Calculated properties

Q: What does PBE0-D3(BJ) on r²SCAN+rVV10 geometries give for the reaction Si-O + HBr → Si-Br + H-O of one molecule with one Si-O bond in fluorosilicate glass (SiOF) with 7% F (modelled as Si36F8O68) (at one 1.62 Å bond picked as typical, with the attacked Si bonded to 4 O, and the leaving O to 2 Si at an angle of 150° to the bond) (remark: the glass is a bond-switching model)?
A: The calculated supercell bandgap at the Γ point prior to insertion of the molecule is 8.47 eV, the calculated Γ–Γ gap of the periodic cell at the reactant-complex geometry is 7.27 eV, the calculated band gap Eg at Γ for the transition structure is 6.72 eV and the calculated Eg (supercell, Γ, product state) is 7.22 eV.

Q: What does r²SCAN+rVV10 give for the reaction Si-O + HCl → Si-Cl + H-O of one molecule with one Si-O bond in Zn2SiO4 (amorphous) (at one 1.65 Å bond picked for a low transition state, with the attacked Si bonded to 4 O, and the leaving O to 1 Si and 3 Zn at angles of 89°, 121° and 123° to the bond) (remark: a learned potential made the glass; the molecule splits at another bond first; the attacked bond doesn't fully break)?
A: The calculated Eg (supercell, Γ, product state) is 2.80 eV.

Q: What does PBE0-D3(BJ) on r²SCAN+rVV10 geometries give for the reaction In-O + HCl → In-Cl + H-O of one molecule with one In-O bond in InGaZnO4 (amorphous) (at one 2.2 Å bond picked as typical, with the attacked In bonded to 5 O, and the leaving O to 2 Zn and 2 In at angles of 103°, 104° and 105° to the bond) (remark: a learned potential made the glass; the molecule falls apart with no barrier)?
A: The calculated Eg (supercell, Γ, product state) is 3.26 eV.

Task: estimate the PBE0-D3(BJ) on r²SCAN+rVV10 geometries result for the reaction Si-N + HBr → Si-Br + H-N of one molecule with one Si-N bond in amorphous SiOCN with 11% H (modelled as Si40O40N18C10H14) (at one 1.75 Å bond picked for a low transition state and for a low product, with the attacked Si bonded to 2 O and 2 N, and the leaving N to 3 Si at angles of 125° and 126° to the bond) (remark: the glass is a bond-switching model; the highest of 2 saddles).
Answer: calculated band gap Eg at Γ for the transition structure 5.80 eV

Q: What does PBE0-D3(BJ) on r²SCAN+rVV10 geometries give for the reaction Ge-Ge + H2O → Ge-OH + H-Ge of one molecule with one Ge-Ge bond in GeSe (amorphous) (at one 2.65 Å bond picked for a low transition state, with the attacked Ge bonded to 2 Se and 2 Ge, and the leaving Ge to 2 Se and 2 Ge at angles of 99°, 108° and 140° to the bond) (remark: a learned potential made the glass)?
A: The calculated supercell bandgap at the Γ point prior to insertion of the molecule is 1.99 eV, the calculated Γ–Γ gap of the periodic cell at the reactant-complex geometry is 2.00 eV and the calculated Eg (supercell, Γ, product state) is 2.10 eV.

Task: estimate the PBE0-D3(BJ) on r²SCAN+rVV10 geometries result for the reaction Hf-O + H2 → Hf-H + H-O of one molecule with one Hf-O bond in amorphous HfAl2O5 (at one 2.11 Å bond picked as typical, with the attacked Hf bonded to 8 O, and the leaving O to 2 Al and 1 Hf at angles of 106° and 113° to the bond) (remark: a learned potential made the glass; the attacked bond doesn't fully break).
Answer: calculated band gap Eg at Γ for the transition structure 6.07 eV and calculated Eg (supercell, Γ, product state) 5.78 eV

Q: What does PBE0-D3(BJ) on r²SCAN+rVV10 geometries give for the reaction La-O + NH3 → La-NH2 + H-O of one molecule with one La-O bond in La2Si2O7 (amorphous) (at one 2.68 Å bond picked as typical, with the attacked La bonded to 7 O, and the leaving O to 1 Si and 3 La at angles of 88°, 102° and 105° to the bond) (remark: a learned potential made the glass)?
A: The calculated supercell bandgap at the Γ point prior to insertion of the molecule is 6.96 eV, the calculated Γ–Γ gap of the periodic cell at the reactant-complex geometry is 6.82 eV and the calculated Eg (supercell, Γ, product state) is 6.42 eV.

Q: What does r²SCAN+rVV10 give for the reaction Zr-O + HBr → Zr-Br + H-O of one molecule with one Zr-O bond in Zr2Al2O7 (amorphous) (at one 2.19 Å bond picked as typical, with the attacked Zr bonded to 7 O, and the leaving O to 1 Al and 3 Zr at angles of 101°, 105° and 114° to the bond) (remark: a learned potential made the glass; the highest of 2 saddles; the attacked bond doesn't fully break)?
A: The calculated band gap Eg at Γ for the transition structure is 3.71 eV.

Q: What does PBE0-D3(BJ) on r²SCAN+rVV10 geometries give for the reaction Na-O + H2 → Na-H + H-O of one molecule with one Na-O bond in Na2Si2O5 (amorphous) (at one 2.24 Å bond picked as typical, with the attacked Na bonded to 5 O, and the leaving O to 1 Si and 3 Na at angles of 86°, 116° and 120° to the bond) (remark: a learned potential made the glass)?
A: The calculated supercell bandgap at the Γ point prior to insertion of the molecule is 6.20 eV and the calculated Γ–Γ gap of the periodic cell at the reactant-complex geometry is 5.86 eV.

Task: estimate the PBE0-D3(BJ) on r²SCAN+rVV10 geometries result for the reaction B-O + HCl → B-Cl + H-O of one molecule with one B-O bond in borosilicate glass with four B to 15 Si (modelled as Si30B8O72) (at one 1.36 Å bond picked for a low transition state, with the attacked B bonded to 3 O, and the leaving O to 1 B and 1 Si at an angle of 138° to the bond) (remark: the glass is a bond-switching model).
Answer: calculated supercell bandgap at the Γ point prior to insertion of the molecule 8.28 eV and calculated Γ–Γ gap of the periodic cell at the reactant-complex geometry 8.20 eV

Task: estimate the PBE0-D3(BJ) on r²SCAN+rVV10 geometries result for the reaction Si-N + HBr → Si-Br + H-N of one molecule with one Si-N bond in amorphous silicon nitride with excess silicon and 13 at.% incorporated H (SiN:H, simulated as Si52N56H16) (at one 1.75 Å bond picked as typical, with the attacked Si bonded to 1 H and 3 N, and the leaving N to 3 Si at angles of 108° and 133° to the bond) (remark: the glass is a bond-switching model; the highest of 2 saddles).
Answer: calculated band gap Eg at Γ for the transition structure 4.04 eV

Task: estimate the PBE0-D3(BJ) on r²SCAN+rVV10 geometries result for the reaction Sr-O + HCl → Sr-Cl + H-O of one molecule with one Sr-O bond in amorphous SrTiO3 (at one 2.66 Å bond picked for a low transition state, with the attacked Sr bonded to 7 O, and the leaving O to 1 Ti and 3 Sr at angles of 81°, 107° and 136° to the bond) (remark: a learned potential made the glass).
Answer: calculated supercell bandgap at the Γ point prior to insertion of the molecule 5.25 eV

Q: What does PBE0-D3(BJ) on r²SCAN+rVV10 geometries give for the reaction Zr-O + NH3 → Zr-NH2 + H-O of one molecule with one Zr-O bond in ZrSiO4 (amorphous) (at one 1.93 Å bond picked for a low transition state and for a low product, with the attacked Zr bonded to 7 O, and the leaving O to 2 Zr at an angle of 116° to the bond) (remark: a learned potential made the glass; the attacked bond doesn't fully break)?
A: The calculated band gap Eg at Γ for the transition structure is 6.05 eV and the calculated Eg (supercell, Γ, product state) is 6.01 eV.

Task: estimate the PBE0-D3(BJ) on r²SCAN+rVV10 geometries result for the reaction Si-CH3 + HBr → Si-Br + CH4 of one molecule with one Si-CH3 bond in hydrogenated amorphous silicon carbide (SiC:H) with 42% H (modelled as Si40C44H60) (at one 1.89 Å bond picked for a low product, with the attacked Si bonded to 4 C, and the leaving C to 3 H and 1 Si at angles of 104°, 109° and 122° to the bond) (remark: the glass is a bond-switching model; the highest of 2 saddles; a higher saddle may lie on the way).
Answer: calculated band gap Eg at Γ for the transition structure 4.35 eV

Q: What does PBE0-D3(BJ) on r²SCAN+rVV10 geometries give for the reaction Si-O + NH3 → Si-NH2 + H-O of one molecule with one Si-O bond in TiSi2O6 (amorphous) (at one 1.64 Å bond picked for a low transition state, with the attacked Si bonded to 4 O, and the leaving O to 1 Si and 1 Ti at an angle of 140° to the bond) (remark: a learned potential made the glass)?
A: The calculated supercell bandgap at the Γ point prior to insertion of the molecule is 5.93 eV, the calculated Γ–Γ gap of the periodic cell at the reactant-complex geometry is 5.80 eV, the calculated band gap Eg at Γ for the transition structure is 5.90 eV and the calculated Eg (supercell, Γ, product state) is 6.09 eV.

Task: estimate the PBE0-D3(BJ) on r²SCAN+rVV10 geometries result for the reaction Ta-N + H2S → Ta-SH + H-N of one molecule with one Ta-N bond in Ta3N5 (amorphous) (at one 1.94 Å bond picked for a low product, with the attacked Ta bonded to 5 N, and the leaving N to 3 Ta at angles of 100° and 102° to the bond) (remark: a learned potential made the glass; the molecule falls apart with no barrier; the attacked bond doesn't fully break).
Answer: calculated Eg (supercell, Γ, product state) 2.97 eV

Task: estimate the PBE0-D3(BJ) on r²SCAN+rVV10 geometries result for the reaction Hf-O + H2S → Hf-SH + H-O of one molecule with one Hf-O bond in HfO2 (amorphous) (at one 2.08 Å bond picked for a low transition state and for a low product, with the attacked Hf bonded to 6 O, and the leaving O to 3 Hf at angles of 106° and 147° to the bond) (remark: a learned potential made the glass).
Answer: calculated supercell bandgap at the Γ point prior to insertion of the molecule 6.44 eV and calculated Γ–Γ gap of the periodic cell at the reactant-complex geometry 6.02 eV

Task: estimate the PBE0-D3(BJ) on r²SCAN+rVV10 geometries result for the reaction Nb-O + HBr → Nb-Br + H-O of one molecule with one Nb-O bond in Nb2O5 (amorphous) (at one 1.94 Å bond picked as typical, with the attacked Nb bonded to 7 O, and the leaving O to 2 Nb at an angle of 166° to the bond) (remark: a learned potential made the glass; the attacked bond doesn't fully break).
Answer: calculated band gap Eg at Γ for the transition structure 4.54 eV and calculated Eg (supercell, Γ, product state) 3.72 eV

Q: What does PBE0-D3(BJ) on r²SCAN+rVV10 geometries give for the reaction La-O + NH3 → La-NH2 + H-O of one molecule with one La-O bond in La2O3 (amorphous) (at one 2.46 Å bond picked as typical, with the attacked La bonded to 7 O, and the leaving O to 4 La at angles of 104°, 106° and 135° to the bond) (remark: a learned potential made the glass)?
A: The calculated supercell bandgap at the Γ point prior to insertion of the molecule is 5.51 eV and the calculated Γ–Γ gap of the periodic cell at the reactant-complex geometry is 5.54 eV.

Q: What does PBE0-D3(BJ) on r²SCAN+rVV10 geometries give for the reaction Se-Se + CH3OH → Se-OCH3 + H-Se of one molecule with one Se-Se bond in GeSe2 (amorphous) (at one 2.31 Å bond picked for a low product, with the attacked Se bonded to 1 Se and 1 Ge, and the leaving Se to 1 Se and 1 Ge at an angle of 108° to the bond) (remark: a learned potential made the glass)?
A: The calculated supercell bandgap at the Γ point prior to insertion of the molecule is 2.25 eV, the calculated Γ–Γ gap of the periodic cell at the reactant-complex geometry is 2.25 eV and the calculated Eg (supercell, Γ, product state) is 2.23 eV.

Q: What does PBE0-D3(BJ) on r²SCAN+rVV10 geometries give for the reaction Sn-O + NH3 → Sn-NH2 + H-O of one molecule with one Sn-O bond in SnO2 (amorphous) (at one 2.05 Å bond picked for a low transition state, with the attacked Sn bonded to 5 O, and the leaving O to 3 Sn at angles of 106° and 126° to the bond) (remark: a learned potential made the glass; the attacked bond doesn't fully break)?
A: The calculated band gap Eg at Γ for the transition structure is 3.08 eV and the calculated Eg (supercell, Γ, product state) is 3.02 eV.

Q: What does PBE0-D3(BJ) on r²SCAN+rVV10 geometries give for the reaction Si-O + H2 → Si-H + H-O of one molecule with one Si-O bond in Al2SiO5 (amorphous) (at one 1.61 Å bond picked for a low product, with the attacked Si bonded to 4 O, and the leaving O to 1 Si and 1 Al at an angle of 113° to the bond) (remark: a learned potential made the glass)?
A: The calculated supercell bandgap at the Γ point prior to insertion of the molecule is 6.62 eV, the calculated Γ–Γ gap of the periodic cell at the reactant-complex geometry is 6.76 eV and the calculated Eg (supercell, Γ, product state) is 6.80 eV.

Q: What does PBE0-D3(BJ) on r²SCAN+rVV10 geometries give for the reaction Mg-O + HF → Mg-F + H-O of one molecule with one Mg-O bond in amorphous MgAl2O4 (at one 2.09 Å bond picked as typical, with the attacked Mg bonded to 4 O, and the leaving O to 2 Al and 2 Mg at angles of 84°, 102° and 129° to the bond) (remark: a learned potential made the glass)?
A: The calculated supercell bandgap at the Γ point prior to insertion of the molecule is 6.06 eV.

Q: What does r²SCAN+rVV10 give for the reaction Al-O + H2S → Al-SH + H-O of one molecule with one Al-O bond in amorphous LaAlO3 (at one 1.76 Å bond picked as typical, with the attacked Al bonded to 4 O, and the leaving O to 2 Al and 1 La at angles of 120° and 134° to the bond) (remark: a learned potential made the glass)?
A: The calculated supercell bandgap at the Γ point prior to insertion of the molecule is 3.95 eV.

Q: What does r²SCAN+rVV10 give for the reaction Si-O + HBr → Si-Br + H-O of one molecule with one Si-O bond in SiCO glass without hydrogen (carbon content 9 at.%, represented by Si42C10O64) (at one 1.63 Å bond picked as typical, with the attacked Si bonded to 4 O, and the leaving O to 2 Si at an angle of 134° to the bond) (remark: the glass is a bond-switching model; the attacked bond doesn't fully break)?
A: The calculated band gap Eg at Γ for the transition structure is 4.22 eV and the calculated Eg (supercell, Γ, product state) is 4.82 eV.